Ta2InSe2S2 (No. 44) / PET-OMAD-S (machine-learned potential) / lowest zone-center optical phonon frequency (negative if imaginary): 42.76 cm-1